Simulation summary

AsGa₃P₂ (Cm), neutral Li in an interstitial position, 36-atom supercell; PBE; calculated widest gap near the Fermi level: 1.048 eV; calculated gap between filled and empty levels: 0.000 eV
rock salt HLi, Mn incorporated on the Li sublattice, 1 of 27 replaced; PBE; calculated widest gap near the Fermi level: 1.972 eV; calculated gap between filled and empty levels: 0.898 eV
AlPPt₂Ti₂ (R3m), Co incorporated on the Pt sublattice (next to 1 Al, 3 P and 4 Ti), 1 of 8 replaced; PBEsol (remark: doubtful: the moment doesn't fit the electron count, so bands are partly filled on this k-mesh); calculated widest gap near the Fermi level: 0.529 eV; calculated gap between filled and empty levels: 0.000 eV
HfZrS2Se2 (P3m1), N substituting for S (next to 3 Zr), 1 in 8; HSE06; calculated widest gap near the Fermi level: 0.872 eV; calculated gap between filled and empty levels: 0.000 eV
Li₂Na₂SeTe (R3m), neutral Se vacancy, 24-atom supercell; r2SCANh (remark: doubtful); calculated widest gap near the Fermi level: 1.304 eV
CdHgS₅Zn₃ (Cm), neutral Zn vacancy (site 2 of 3), 30-atom supercell; PBEsol (remark: doubtful: the moment doesn't fit the electron count, so bands are partly filled on this k-mesh); calculated widest gap near the Fermi level: 0.977 eV; calculated gap between filled and empty levels: 0.000 eV
Cd₆S₃SeTe₂ (P3m1), Mn incorporated on the Cd sublattice (site 6 of 6), 1 of 18 replaced; revPBE; calculated widest gap near the Fermi level: 0.216 eV; calculated gap between filled and empty levels: 0.216 eV
Hf₄S₁₀Ti (P1̄), neutral S vacancy (site 2 of 5), 30-atom supercell; LDA; calculated widest gap near the Fermi level: 0.567 eV; calculated gap between filled and empty levels: 0.000 eV
orthorhombic perovskite BaO₃Ti, vanadium incorporated on the Ti sublattice, 1 of 6 replaced; PBEsol; calculated widest gap near the Fermi level: 1.331 eV; calculated gap between filled and empty levels: 0.000 eV; vs expt.: undoped BaO3Ti (perovskite, P4mm): band gap = 3.22 eV
orthorhombic tridymite (O₂Si) (C222₁); PBE+D3(BJ); calculated widest gap near the Fermi level: 5.517 eV; calculated gap between filled and empty levels: 5.517 eV; vs expt.: O2Si (amorphous, fused silica): band gap = 9.0 eV (298 K)
Ge₃O₈Si (C2), neutral Si antisite on the Ge site (site 1 of 2), 24-atom supercell; HSE06@PBE; calculated widest gap near the Fermi level: 5.971 eV; calculated gap between filled and empty levels: 5.971 eV
perovskite F₃KMg (Pm3̄m), Cs incorporated on the K sublattice, 1 of 7 replaced; PBE0@PBE; calculated widest gap near the Fermi level: 10.35 eV; calculated gap between filled and empty levels: 10.35 eV
Ga₂SSe (P3m1); r2SCAN+D3(BJ); calculated widest gap near the Fermi level: 1.696 eV; calculated gap between filled and empty levels: 1.696 eV
GeN₈Si₅ (Pm); HSE06; calculated widest gap near the Fermi level: 5.628 eV; calculated gap between filled and empty levels: 5.628 eV
CdMgSe₂ (I4̄2d), neutral Mg antisite on the Cd site, 32-atom supercell; r2SCAN0; calculated widest gap near the Fermi level: 3.649 eV; calculated gap between filled and empty levels: 3.649 eV
Al₂O₃ (R3m), Ge incorporated on the Al sublattice (5-fold site), 1 of 14 replaced; PBEsol; calculated widest gap near the Fermi level: 2.693 eV; calculated gap between filled and empty levels: 0.000 eV; vs expt.: undoped Al2O3 (phase not stated): band gap = 8.7 eV (approximate value)